First-principles data

orthorhombic ordered Ge₀.₅Sn₀.₅O₂ in Cmmm, (010) surface plane, film thickness 9.8 Å
functional: PBE
calculated energy band gap: 0.96 eV